Simulation summary

Within r²SCAN, a neutral Zn vacancy in Mg6ZnAl in P-6m2 (48-atom cell, from the pure elements) is found to have an energy of formation of 1.0 eV. Within PET-OMat-S (machine-learned potential), a neutral Cs vacancy in CsMnCl3 in Pm-3m (40-atom cell, from the pure elements) is found to have an energy of formation of 3.4 eV. Within HSE, neutral V_Cu (site 3 of 3) in ZnCu3 in C2/m (32-site supercell, μ_Zn at the Zn-rich limit) (remark: doubtful: it includes the strain energy of another functional's geometry) is found to have an energy of formation of 0.7 eV. Neutral V_P (next to 2 B) in GaB3N2P2 in Cm (32-site supercell, all Δμ = 0 relative to the elemental phases) was studied in DFT-LDA (remark: doubtful: it includes the strain energy of another functional's geometry), where its energy of formation equals 1.9 eV. Neutral V_Cu in GaCuHf4 in P4/mcc (24-site supercell, all Δμ = 0 relative to the elemental phases) was studied in GGA-PBEsol, where its energy of formation equals 1.4 eV. Neutral Br_Cl in Cs4Cl3Br in Pm-3m (32-site supercell, all Δμ = 0 relative to the elemental phases) was studied in GGA-PBEsol, where its energy of formation equals 0.2 eV. Neutral V_Co in Al3Co2 in I4/mmm (25-site supercell, μ_Al at the Al-rich limit) was studied in HSE (remark: doubtful: it includes the strain energy of another functional's geometry), where its energy of formation equals 0.6 eV. Within PET-OMat-S (machine-learned potential), a neutral Al vacancy in Au5Al in P-62m (36-atom cell, Au-rich) is found to have an energy of formation of 0.4 eV. Neutral Ru_Ni (12-fold site) in SnAl3Ni4RuLa6 in P-6m2 (30-site supercell, all Δμ = 0 relative to the elemental phases) was studied in PET-OMat-S (machine-learned potential), where its energy of formation equals 0.5 eV. Neutral Zn_Y (next to 4 Cu, 3 Ga and 1 Zn) in GaZnCu2Y4 in R-3m (32-site supercell, all Δμ = 0 relative to the elemental phases) was studied in HSE (remark: doubtful: it includes the strain energy of another functional's geometry), where its energy of formation equals 1.0 eV. Within SevenNet-0 (machine-learned potential), a neutral Sb vacancy in Sr4Sb3 in I-43d (28-atom cell, Sr-rich) is found to have an energy of formation of -1.3 eV. A neutral Cl vacancy in Cu4I3Cl in P-43m (32-atom cell, from the pure elements) was studied in GGA-PBEsol, where its energy of formation equals 2.5 eV. Within r²SCAN, neutral Sc_Y (site 1 of 4) in AlScY6N8 in P2/m (32-site supercell, all Δμ = 0 relative to the elemental phases) is found to have an energy of formation of -0.4 eV. Within optB88-vdW, a neutral Mo vacancy (site 3 of 3) in Nb6Mo5Al in C2/m (24-atom cell, from the pure elements) (remark: doubtful: it includes the strain energy of another functional's geometry) is found to have an energy of formation of 2.4 eV. Neutral V_As (next to 2 Al and 2 In) in AlIn3As4 in Amm2 (32-site supercell, all Δμ = 0 relative to the elemental phases) was studied in DFT-LDA (remark: doubtful: it includes the strain energy of another functional's geometry), where its energy of formation equals 3.3 eV. Within r2SCAN+D3(BJ)-ATM, neutral V_Se (site 7 of 9) in Ta2Se9 in P-1 (44-site supercell, μ_Ta at the Ta-rich limit) is found to have an energy of formation of 0.1 eV.